First-principles data

PBEsol gives CrSO4 (No. 15) a bulk modulus of 18 GPa.
PET-OMat-S (machine-learned potential) gives CoAu3Al4 (No. 164) a bulk modulus of 106 GPa.